Relaxed structures from a DFT study of the reaction Co(CH2CHCH2)(CO)3* → Co(CH2CHCH)(CO)3* + H* on Co/Si-terminated CoSi(100) precovered with 6.4 Cl per nm²

They can include metastable forms and reference structures, such as a clean host or a free molecule. Learned potentials proposed many of the starting structures, and made any amorphous part.

A slab (Cl10Co64Si64), relaxed in rev-vdW-DF2 with the first 64 atoms held:
138
Lattice="12.4992 0 0 0 12.4992 0 0 0 27.5" pbc="T T F"
Co 0 2.219 6
Co 6.25 2.219 6
Co 3.125 5.344 6
Co 9.374 5.344 6
Co 0 8.469 6
Co 6.25 8.469 6
Co 3.125 11.594 6
Co 9.374 11.594 6
Si 0.983 0 6.055
Si 7.232 0 6.055
Si 4.107 3.125 6.055
Si 10.357 3.125 6.055
Si 0.983 6.25 6.055
Si 7.232 6.25 6.055
Si 4.107 9.374 6.055
Si 10.357 9.374 6.055
Si 4.687 0.58 6.874
Si 10.937 0.58 6.874
Co 2.468 1.562 6.929
Co 8.718 1.562 6.929
Si 1.562 3.704 6.874
Si 7.812 3.704 6.874
Co 5.593 4.687 6.929
Co 11.842 4.687 6.929
Si 4.687 6.829 6.874
Si 10.937 6.829 6.874
Co 2.468 7.812 6.929
Co 8.718 7.812 6.929
Si 1.562 9.954 6.874
Si 7.812 9.954 6.874
Co 5.593 10.937 6.929
Co 11.842 10.937 6.929
Co 4.687 2.468 8.21
Co 10.937 2.468 8.21
Co 1.562 5.593 8.21
Co 7.812 5.593 8.21
Co 4.687 8.718 8.21
Co 10.937 8.718 8.21
Co 1.562 11.842 8.21
Co 7.812 11.842 8.21
Si 0.58 1.562 8.264
Si 6.829 1.562 8.264
Si 3.704 4.687 8.264
Si 9.954 4.687 8.264
Si 0.58 7.812 8.264
Si 6.829 7.812 8.264
Si 3.704 10.937 8.264
Si 9.954 10.937 8.264
Co 5.344 0 9.138
Co 11.594 0 9.138
Si 3.125 0.983 9.084
Si 9.374 0.983 9.084
Co 2.219 3.125 9.138
Co 8.469 3.125 9.138
Si 0 4.107 9.084
Si 6.25 4.107 9.084
Co 5.344 6.25 9.138
Co 11.594 6.25 9.138
Si 3.125 7.232 9.084
Si 9.374 7.232 9.084
Co 2.219 9.374 9.138
Co 8.469 9.374 9.138
Si 0 10.357 9.084
Si 6.25 10.357 9.084
Co 0 2.209 10.442
Co 6.271 2.218 10.42
Co 3.131 5.339 10.415
Co 9.394 5.342 10.412
Co 0.017 8.472 10.405
Co 6.267 8.475 10.408
Co 3.14 11.595 10.422
Co 9.395 11.6 10.419
Si 7.243 -0.001 10.482
Si 4.108 3.115 10.47
Si 10.367 3.11 10.513
Si 0.98 6.224 10.488
Si 7.241 6.242 10.469
Si 4.107 9.37 10.478
Si 10.363 9.374 10.47
Si 0.989 12.484 10.514
Si 4.7 0.549 11.33
Si 10.96 0.539 11.336
Co 2.497 1.538 11.322
Co 8.723 1.559 11.339
Si 7.83 3.683 11.322
Co 5.621 4.647 11.31
Co 11.848 4.663 11.318
Si 4.707 6.801 11.298
Si 10.961 6.805 11.301
Co 2.486 7.756 11.324
Co 8.722 7.779 11.329
Si 1.574 9.933 11.33
Si 7.826 9.934 11.322
Co 5.613 10.928 11.322
Co 11.882 10.899 11.325
Si 1.502 3.654 11.393
Co 10.947 8.729 12.545
Co 4.749 2.466 12.562
Co 1.622 5.588 12.602
Co 7.85 5.603 12.559
Co 4.718 8.725 12.562
Co 7.848 11.871 12.606
Co 10.917 2.394 12.668
Si 3.724 4.648 12.725
Si 9.968 4.665 12.75
Si 0.559 7.848 12.728
Si 9.961 10.863 12.749
Co 1.613 11.848 12.652
Si 0.634 1.502 12.813
Si 6.828 1.512 12.827
Si 6.814 7.778 12.762
Si 3.715 10.882 12.787
Co 5.345 6.172 13.419
Co 11.619 6.221 13.436
Co 2.247 9.267 13.41
Co 11.608 12.345 13.44
Si 9.386 0.883 13.54
Co 2.308 3.01 13.486
Co 8.418 3.017 13.536
Si 6.333 4.039 13.53
Si 3.259 7.128 13.537
Si 9.502 7.141 13.516
Co 8.433 9.302 13.463
Si 6.338 10.274 13.477
Co 5.357 12.357 13.51
Si 3.22 0.923 13.555
Si 0.145 10.263 13.745
Si 0.598 4.585 14.321
Cl 11.61 3.067 14.824
Cl 10.363 0.178 15.393
Cl 5.585 4.958 15.413
Cl 2.63 8.049 15.44
Cl 8.78 7.99 15.426
Cl 4.289 0.32 15.483
Cl 8.427 3.124 15.7
Cl 2.119 3.663 15.691
Cl 12.182 6.065 15.701
Cl 12.16 9.838 15.764
